Within rev-vdW-DF2, the band of the antisymmetric Hf-Cl stretch of Cl bonded to Hf (one mode per cell) at the reacting site before the step O-HfCl3* + iPrOH → O-HfCl2(OiPr)* + HCl (earlier: HfCl4 binds at O-H and loses Cl as HCl) on α-cristobalite SiO2(101) with a single-silanol density of 4.9 nm⁻² (1.6 nm² per periodic cell) (remark: such values missed their lab check in r2SCAN+rVV10; less sure, as it couples to atoms that were held) is found to have an ω_harm of 348 cm^-1.

a shorted capacitor of polar (Pca21) Hf0.5Zr0.5O2 (111) between Ru(0001) electrodes (6 cation planes thick, ordered alloy, hcp Ru strained to fit the film, abrupt single-domain model, polarization counted from cubic fluorite, with Nb in place of the metal of the electrode's first plane at its top interface, polarized toward the top interface) was studied in PBEsol with a finer k-mesh on r²SCAN+rVV10 geometries (remark: the same calculation in HSE06 missed its lab check; the film became distorted at an interface), where its φBn at the interface where P points from the electrode into the film equals 1.50 eV, its n-type SBH (polarization into the interface) equals 1.01 eV, its Φp (P pointing away from the interface) equals 2.52 eV and its hole Schottky barrier height with polarization pointing toward the interface equals 3.01 eV.

Within HSE06, fluorine incorporated in place of oxygen in an amorphous Ga-Zn-O network (Ga-to-Zn ratio of 1 to 1) (mean for 7 sites with 2 gallium and 1 zinc next to the oxygen being replaced) (remark: a learned potential made the glass; not checked against measurements) is found to have a Fermi level, counted upwards from the conduction band minimum, at which the ion takes two electrons and parts into a neutral O vacancy and a distant ion (charge +1) of 0.04 eV.

An O atom (bonded to 1 Ga and 2 Zn at 1.89 to 1.95 Å) in amorphous Ga-Zn oxide (Ga:Zn = 5:1) (defect-free, quenched sample 3) was studied in LAK on r²SCAN geometries (remark: such values missed their lab check; a learned potential made the glass), where its oxygen-17 quadrupolar coupling C_Q equals 3.11 MHz.

an Al vacancy near the interface of pseudomorphic Al0.25Ga0.75N on GaN(0001) (1.0 Å into the Al0.25Ga0.75N from interface 2, the N face, (000-1), of GaN against Al0.25Ga0.75N, at a site bonded to 4 N) was studied in HSE06 (remark: one site in one model; the defect moves or rebonds away from this site; a broken-symmetry spin state; this method missed its lab check), where its effective Hubbard correlation energy U of the defect at charge +2 equals 0.01 eV and its effective Hubbard correlation energy U of the defect at charge +1 equals -0.25 eV.

Within HISS, interstitial H near the interface of amorphous SiO2 on β-Ga2O3(-201) (1.6 Å into the amorphous SiO2 from interface 2, bonded to 1 O at charge +1, bonded to 1 Ga at charge -1, Fermi level at the VBM of β-Ga2O3, against H2 molecules) (remark: one site in one model; not checked against measurements) is found to have a ΔEf, charge state -1 of 4.66 eV.

Zr-site Fe in baddeleyite (zirconium oxide) (charge -2, spin 2, about C1 symmetry, nucleus: O with 2 Zr at 1.99 to 2.07 Å and 1 Fe at 2.11 Å, 2.11 Å from the atom with the most spin) was studied in r²SCAN on HSE06 geometries, where its ¹⁷O quadrupole coupling constant equals -1.05 MHz and its spin-up minus spin-down electron count in the atom's Voronoi cell equals 0.042 electrons.

Within r²SCAN+rVV10 + harmonic transition-state theory on rescaled rev-vdW-DF2 geometries and vibrations, outward diffusion of Cl at the Cu(100) surface (1.7 Cl atoms/nm², from its most stable site 2.15 to 4.3 Å deep to that on the surface) (remark: not checked against measurements; metastable, as a structure with a displaced host atom lies over 1 eV lower; a lower route may have been missed; the saddle leads to a state with a displaced host atom) is found to have a lg(k/s⁻¹) at 200 °C of 11.7, a lg(k/s⁻¹) at 300 °C of 11.9 and a lg(k/s⁻¹) at 400 °C of 12.0.

Within optB88-vdW//rev-vdW-DF2, SiCl4 adsorbed on the W-precovered (18.5 nm⁻²), Si-terminated (112) surface of tetragonal WSi2 (slab cell with a surface area of 1.24 nm²) (remark: the same calculation in rev-vdW-DF2 missed its lab check on clean surfaces; an adsorbed state may be short-lived; it may split as it lands; the layer is metastable) is found to have an Ead (negative = bound) of -1.41 eV.

silicon-doped P6₃mc AlN with 1.39% substitution on the aluminum sublattice (6.7×10²⁰ dopant atoms/cm³) (neutral dopant array, unrelaxed cell (undoped r2SCAN lattice), site symmetry m, SOC off) was studied in r²SCAN (remark: not checked against measurements; another form is close in energy, and other methods may prefer it), where its impurity scattering potential for electrons (rms matrix element times cell volume) at q = 0.42 Å⁻¹ and 0.50 eV from the conduction band edge equals 38 eV Å³.

a freestanding (100)-oriented ZrO2 thin film 6 cation layers thick, cut from the ferroelectric orthorhombic Pca2_1 phase (polar c direction, nothing adsorbed, each 51 Å² 1×2 cell with 1 O vacancy and 1 Be in place of Zr, Be in the second cation plane from the top) was studied in r²SCAN+rVV10 (remark: this method missed its lab check; the doped film is only metastable with the dopants in the middle; includes a rearrangement of a face with the dopants in the middle), where its Be segregation energy from the middle of the slab, negative values favourable equals -0.722 eV per Be.

Within harmonic transition-state theory on RPBE//rev-vdW-DF2, the reaction Hf(NH2)F4* + H* → Hf(NH2)F3* + HF* on the Hf/N-terminated HfN(100) surface (remark: a much lower path may exist; the path's real top is probably higher; probably too high; only an estimate, as no saddle converged; a reactant or product has no intact minimum) is found to have a log10(kf/s⁻¹) at 200 °C, per site at unit coverages of -32.4, a log10(kf/s⁻¹) at 300 °C, per site at unit coverages of -24.3 and a log10(kf/s⁻¹) at 400 °C, per site at unit coverages of -18.6.

the post-reaction complex of the silylation Co(CH2CHCH2)(CO)3 + Si2Cl6 → Co(SiCl3)(CO)3 + SiCl3CH2CHCH2 in the gas phase (spin singlet) was studied in ωB97X-D3(BJ), where its Si–C distance (bond formed in the reaction) equals 1.86 Å and its Mayer bond order of the Si–C bond formed in the reaction equals 1.09.

Within HSE06 on r²SCAN geometries, an O atom (bonded to 2 In, 1 Ga and 1 Zn; 3.74 Å from the defect) at interstitial H (charge -1; as a hydroxyl; nearest metals Ga at 2.4 Å, In at 2.5 Å, Ga at 2.7 Å, Zn at 2.7 Å and In at 2.7 Å) in a-InGaZnO (In:Ga:Zn = 2:1:1) (remark: such values missed their lab check; a learned potential made the glass; metals trap two of the electrons, and in HSE06 such forms are almost never as stable as charge +1; includes a lasting rearrangement of the glass; the sign means little, as η is near 1) is found to have an oxygen-17 quadrupolar coupling C_Q of -2.77 MHz.

Within HSE06, Al-site Ga complexed with Al-site Ca in wurtzite aluminum nitride (P63mc) (charge +1, spin 1, about C1 symmetry, nucleus: Ca with 5 N at 2.16 to 2.86 Å, part of the defect, 2.22 Å from the atom with the most spin) is found to have a spin-up minus spin-down electron count in the atom's Voronoi cell of 0.099 electrons, a s-projected spin magnetization within the atom's PAW sphere of 0.016 electrons, a local p-channel spin population (PAW-sphere projection) of 0.023 electrons and a d-orbital spin population in the atom's PAW sphere of 0.068 electrons.

The reaction SiHCl3(g) → SiCl3* + H* (dissociative adsorption) at the two atoms of one dimer (bare Si and bare Si) on otherwise H-covered 3C-SiC(001)-2×1 (in-plane supercell area 1.52 nm²) was studied in r²SCAN+rVV10 (remark: this method missed its lab check on barriers), where its activation barrier from the adsorbed state equals 0.40 eV, its relative energy of the transition state (zero = separated reactants) equals -0.11 eV, its activation energy of the reverse reaction equals 2.80 eV and its overall energy barrier (largest rise from any state to a later one) equals 0.40 eV.

Within HSE06, C_i near SiO2/4H-SiC on the polar (0001) and (0001̄) faces (model 3) (d = 0.6 Å into a-SiO2 from interface 2, 4H-SiC C face (000-1) against SiO2, charge +2 bonded to 1 C + 1 O, charge -2 bonded to 1 C + 1 H + 1 O + 1 Si) (remark: one site in one model; the defect moves or rebonds away from this site) is found to have a M_tot (spin) for charge state -1 of 1 μB, a nearest-neighbour distance of the C atom (C–O), q = -1 of 1.245 Å, a net atomic charge on the C atom from IAO population analysis, charge state -1 of 0.60 e and a max. Hirshfeld spin per atom (Si, q = -1) of 0.59 μB.

a perovskite BaZrO3 supercell of 8 formula units with 1 Zr replaced by Sc and 1 H added interstitially (lowest-energy ordering sampled, stress-free Pm structure) was studied in r²SCAN+rVV10 (remark: not checked against measurements), where its effective coordination number of Zr equals 6, its maximum displacement d_max of Zr from its ideal site equals 0.10 Å, its mean distance between scandium and its coordinating neighbours equals 2.101 Å, its shortest Sc bond length equals 2.009 Å, its effective coordination number of Sc equals 5.8 and its maximum displacement d_max of Sc from its ideal site equals 0.14 Å.

An O atom (bonded to 2 Si at 1.58 to 1.70 Å with an angle of 133°; 3.1 Å from the defect's centre; 2.8 Å into the amorphous SiO2 from the interface) at an O vacancy with added 2 F (charge -2; 0.2 Å into the amorphous SiO2 from the interface) in a stack of interface model of monoclinic HfO2(001) on a-SiO2 was studied in PBEsol ΔSCF on HSE06 geometries (remark: atoms' shifts narrowly missed their lab check; one small model of the interface; atoms move off their sites; includes this model's interface dipole), where its O 1s core-level shift (CLS) referenced to the mean binding energy within the m-HfO2 in the absence of the defect equals -0.59 eV, its initial-state contribution to the O 1s core-level shift relative to the average line inside defect-free monoclinic HfO2 equals -1.75 eV and its total minus initial-state O 1s binding-energy shift, both referenced to the average inside monoclinic HfO2 without the defect equals 1.16 eV.

Within r²SCAN+rVV10, polar o-ZrO2 co-doped on the cation sublattice with Mg (6.25%) and Mo (6.25%) (zero stress, single Zr28Mg2Mo2O64 SQS, single domain, axis 1 ∥ long axis, axis 3 ∥ P (fluorite reference)) (remark: not checked against measurements) is found to have a stiffness coefficient C11 of 310 GPa, a stiffness coefficient C22 of 357 GPa, a stiffness coefficient C33 of 354 GPa, a stiffness coefficient C23 of 113 GPa, a stiffness coefficient C13 of 84 GPa and a stiffness coefficient C12 of 115 GPa.

Ru(CH2CHCHCH2)(CO)3(ads) → Ru(CO)3(ads) + CH2CHCHCH2(ads) on Ru(0001) was studied in rev-vdW-DF2 (remark: this method missed its lab check; a ligand is bound by another atom than usual), where its activation energy (Ea) relative to the adsorbed reactant state equals 0.32 eV.

A Ga atom (bonded to 4 O; 2.50 Å from the defect) at an O vacancy holding two H (charge +2; as one H on metal and a hydroxyl; the missing O was bonded to 1 In and 2 Ga; nearest metals Ga at 1.8 Å, In at 2.2 Å, Ga at 2.5 Å, Ga at 3.4 Å and Ga at 3.8 Å) in a-InGaZnO (In:Ga:Zn = 2:3:1) was studied in r²SCAN (remark: such values missed their lab check; a learned potential made the glass), where its nuclear quadrupole coupling constant C_Q of ⁷¹Ga equals 26.7 MHz and its ηQ equals 0.63.

SiH3CH3* → SiH2CH3* + H* on NiSi(111) (Ni/Si-terminated) with 1.9 nm⁻² of preadsorbed N,N'-dimethylacetamidinate (1.54 nm² cell, Me-amd: N,N'-dimethylacetamidinate) was studied in optB88-vdW//rev-vdW-DF2 (remark: the same calculation in rev-vdW-DF2 missed its lab check on clean surfaces' barriers; the search may have missed a lower arrangement of the layer), where its activation energy (Ea) relative to the adsorbed reactant state equals 0.48 eV and its apparent activation energy relative to the gas-phase reactant equals -0.02 eV.

An In atom (bonded to 5 O and 1 H; to 5 O without the defect; 1.91 Å from the defect) at interstitial H (charge -1; as H on metal; nearest metals Ga at 1.7 Å, In at 1.9 Å, Ga at 2.9 Å, Ga at 3.0 Å and In at 3.5 Å) in non-crystalline In-Ga oxide of metal composition In:Ga = 1:1 was studied in r²SCAN (remark: not checked against measurements; a learned potential made the glass; usually not the lowest form at this charge; without the cell's charged background, about 0.2 eV higher per unit of positive charge; with the core hole its sign may differ), where its initial-state In 1s core-level binding energy shift relative to the In average in the defect-free film equals 0.20 eV and its initial-state ΔBE(In 1s) vs. the same atom without the defect equals -0.22 eV.

Within DD-PBE0 on HSE06 geometries, Ga-site Fe complexed with Ga-site Ca in beta-gallia (C2/m) (charge -1, spin 5/2, on the Ga site with 6 O at a mean 2.00 Å and the Ga site with 6 O at a mean 2.00 Å, about C1 symmetry, nucleus: O with 2 Ga at 1.82 to 1.92 Å and 1 Fe at 1.98 Å, 1.98 Å from the atom with the most spin) (remark: the sign means little, as η is near 1) is found to have a ¹⁷O quadrupole coupling constant of 4.18 MHz.

Within LAK with a full core hole on r²SCAN geometries, an O atom (of a hydroxyl; neighbours Zn at 1.98 Å (which has 5 O), Zn at 2.05 Å (4 O), In at 2.33 Å (6 O); H at 1.002 Å; 1.0 Å from the defect) at interstitial H (charge +1; as a hydroxyl; nearest metals Zn at 2.2 Å, Zn at 2.4 Å, Zn at 2.5 Å, Ga at 2.5 Å and In at 2.7 Å) in a-InGaZnO (In:Ga:Zn = 1:1:2) (remark: such values missed their lab check; a learned potential made the glass) is found to have an O K-edge XANES onset shift (same atom, with defect minus without) of 1.92 eV and a defect-induced shift of the same atom's O K-edge absorption centroid of 0.79 eV.

Within PBEsol on rescaled r²SCAN geometries, a He interstitial defect in purple gold (Fm-3m) (He partial pressure 1 bar, compound phases not considered) (remark: not checked against measurements) is found to have a log₁₀ ceq (dissolved He atoms per host atom, T = 100 °C) of -19.9, a log₁₀ ceq (dissolved He atoms per host atom, T = 400 °C) of -14.0 and a log₁₀ ceq (dissolved He atoms per host atom, T = 800 °C) of -11.2.

the aqueous cleavage of the Si-N bond of Si(OSi(OH)3)(OH)2-NHSiH3 (a cluster model of nitride with silica on it) by water (helped by NH3) (3 additional explicit water molecules, 1 M etchant, associative mechanism) was studied in ωB97M-V/SMD//B3LYP-D4 (remark: this method missed its lab check; ωB97M-V's Si-N barriers are far below those from measured etch rates), where its contribution of the gas-phase electronic energy to Δ‡G at T = 25 °C equals -74.2 kJ/mol, its continuum solvation contribution to the Gibbs energy of activation at 25 °C equals 45.5 kJ/mol, its ZPE contribution to ΔG‡ at 25 °C equals 17.7 kJ/mol, its thermal enthalpy contribution to ΔG‡ at 25 °C equals -10.7 kJ/mol and its entropic barrier −TΔS‡ at 25 °C equals 81.0 kJ/mol.

Within r²SCAN, silicon nitride (P31c) (α-Si3N4 prototype, [10-10] tension, other five stress components relaxed) is found to have a strain perpendicular to both the pulling direction and [1-210] at 1% axial extension of -0.2 %, a strain perpendicular to both the pulling direction and [1-210] at 2.5% axial extension of -0.5 %, a strain perpendicular to both the pulling direction and [1-210] at 5% axial extension of -0.9 %, a strain perpendicular to both the pulling direction and [1-210] at 7.5% axial extension of -1.3 %, a strain perpendicular to both the pulling direction and [1-210] at 10% axial extension of -1.6 % and a strain perpendicular to both the pulling direction and [1-210] at 12.5% axial extension of -1.9 %.

Within RPBE, TiAl (P4/mmm) (L10 structure, in compression along [001], other stresses relaxed) (remark: not checked against measurements; in r2SCAN an instability sets in before the peak) is found to have an ideal compressive strength σc (first local maximum in true stress) of 9.26 GPa and a compressive engineering strain at peak stress of 12.9 %.

La on Hf's site next to N on O's site in HfO2 (Pca21) (in its lowest form at each charge) was studied in DD-r²SCAN (remark: not checked against measurements), where its lowest principal elastic dipole moment at charge +2 and EF = Ev (positive sign: defect expands the lattice) equals 15.0 eV, its second-largest principal value of the elastic dipole tensor Pij at q = +2 with the Fermi level at the valence band edge (positive sign for expansion) equals 21.9 eV and its highest elastic dipole principal value for the defect with charge +2, Fermi level at the top of the valence band (expansion positive) equals 29.4 eV.

Within GGA-PBEsol, Mo-site Bi at an edge dislocation with b ∥ ⟨100⟩ in molybdenum (Im-3m) (b = ⟨100⟩, line direction ⟨011⟩, slip plane (011), defect spacing of 8.9 Å along the line) is found to have a nearest-neighbor distance of Bi in the bulk of 2.80 Å and a Lowdin charge of Bi, bulk of -0.01 e.